Calculated properties

Mg₆S₅Se (space group P3m1), arsenic substitutional on selenium, 1 in 4 by HSEsol (remark: doubtful) => net μ_spin per cell 1 μ_B, max. atomic spin moment m_s 0.352 μ_B
Cs3NbO8 (space group I-42m), neutral Cs vacancy (12-fold site), 48-atom cell by LDA => net μ_spin per cell 0.999 μ_B, max. atomic spin moment m_s 0.090 μ_B
Mg₅ZnO₆ (space group C2/m), gold substitutional on magnesium (site 3 of 3), 10% Au by GGA-PBE => net μ_spin per cell 1 μ_B, max. atomic spin moment m_s 0.437 μ_B
Li₂MnFeV₂O₈ (space group C2/m), neutral oxygen vacancy (next to 1 Li, 1 Mn and 1 V), 42-atom cell by r²SCAN => net μ_spin per cell 27 μ_B, max. atomic spin moment m_s 3.946 μ_B
ordered WS₁.₂₅Se₀.₇₅ (space group P3m1), neutral tungsten self-interstitial, 36-atom cell by PBE+D3(BJ) (remark: doubtful) => net μ_spin per cell 0.421 μ_B, max. atomic spin moment m_s 0.076 μ_B
GaAl₅P₃As₃ (space group P3m1), neutral aluminum vacancy (site 2 of 5), 48-atom cell by LDA => net μ_spin per cell 1.097 μ_B, max. atomic spin moment m_s 0.101 μ_B
GaAl₅N₆ (space group P31m), oxygen substitutional on nitrogen (site 3 of 3), 16.7% O by r²SCAN (remark: doubtful) => net μ_spin per cell 0.352 μ_B, max. atomic spin moment m_s 0.018 μ_B
ordered Ga₀.₅Al₁.₅BN₃ (space group Cm), neutral aluminum vacancy (site 2 of 3), 36-atom cell by LDA (remark: doubtful: the moment doesn't fit the electron count, so bands are partly filled on this k-mesh) => net μ_spin per cell 2.57 μ_B, max. atomic spin moment m_s 0.667 μ_B
AlGa5Se6, neutral Se-on-Ga antisite (site 3 of 3) in a sheet, 36-atom cell by GGA-PBE => net μ_spin per cell 1 μ_B, max. atomic spin moment m_s 0.224 μ_B
3C-AlN, silicon substitutional on nitrogen, 1 in 16 by LAK => net μ_spin per cell 1 μ_B, max. atomic spin moment m_s 0.222 μ_B
spinel CdAl₂S₄, arsenic substitutional on sulfur, 6.25% As by HSE (remark: doubtful) => net μ_spin per cell 1 μ_B
Ge3Si3N8 (space group R3), C substituting for N (next to 3 Si), 1 in 16 by GGA-PBE => net μ_spin per cell 0.999 μ_B, max. atomic spin moment m_s 0.341 μ_B
ordered AlP₀.₇₅Sb₀.₂₅ (space group R3m), neutral aluminum vacancy (site 4 of 4), 32-atom cell by r2SCAN+rVV10 (remark: doubtful: the moment doesn't fit the electron count, so bands are partly filled on this k-mesh) => net μ_spin per cell 1.222 μ_B, max. atomic spin moment m_s 0.273 μ_B
CsHClF (space group Ima2), Se substituting for Cl, 1 in 8 by GGA-PBEsol => net μ_spin per cell 1 μ_B
ordered Sn₀.₅Ge₀.₅S₁.₅Se₀.₅ (space group P1), bromine substitutional on sulfur (site 1 of 3), 1 in 18 by r²SCAN => net μ_spin per cell 1 μ_B, max. atomic spin moment m_s 0.158 μ_B
V₂AlO₄ (space group I4₁/amd), neutral aluminum antisite on the vanadium site, 28-atom cell by GGA-PBE => net μ_spin per cell 1.983 μ_B, max. atomic spin moment m_s 1.881 μ_B
ordered In₀.₅Ga₀.₅Sb (space group P3m1), neutral antimony vacancy (site 1 of 6), 36-atom cell by GGA-PBE (remark: doubtful) => net μ_spin per cell 0.335 μ_B, max. atomic spin moment m_s 0.041 μ_B
alpha-Ge₃N₄, indium substitutional on germanium (site 2 of 2), 1 in 12 by r²SCAN (remark: doubtful) => net μ_spin per cell 0.500 μ_B, max. atomic spin moment m_s 0.192 μ_B
Mg₂CdZn₃O₆ (space group P3m1), nitrogen substitutional on oxygen (site 3 of 6), 1 in 18 by GGA-PBE => net μ_spin per cell 1 μ_B, max. atomic spin moment m_s 0.511 μ_B
ordered KBeAs₀.₅P₀.₅ (space group P6̄m2), tellurium substitutional on arsenic, 1 in 4 by GGA-PBEsol (remark: doubtful: the moment doesn't fit the electron count, so bands are partly filled on this k-mesh) => net μ_spin per cell 0.555 μ_B, max. atomic spin moment m_s 0.032 μ_B
zinc-blende GaP (space group F-43m), neutral Ga vacancy, 32-atom cell by TASK (remark: doubtful: the moment doesn't fit the electron count, so bands are partly filled on this k-mesh) => net μ_spin per cell 1.889 μ_B, max. atomic spin moment m_s 0.171 μ_B
ordered In₀.₅Ga₀.₅Se₀.₇₅Te₀.₂₅ (space group P3m1), antimony substitutional on tellurium, 1 in 4 by PBE+D3(BJ) (remark: doubtful) => net μ_spin per cell 0.304 μ_B, max. atomic spin moment m_s 0.020 μ_B
MgCd₃Zn₂S₆ (space group P3m1), lithium substitutional on cadmium (site 2 of 3), 1 in 9 by GGA-PBE (remark: doubtful) => net μ_spin per cell 0.232 μ_B, max. atomic spin moment m_s 0.029 μ_B
ordered AlTe₀.₂₅Se₀.₂₅S₀.₅ (space group P3m1), germanium substitutional on aluminum (site 1 of 4), 1 in 16 by PBE+D3(BJ) (remark: doubtful) => net μ_spin per cell 0.084 μ_B, max. atomic spin moment m_s 0.009 μ_B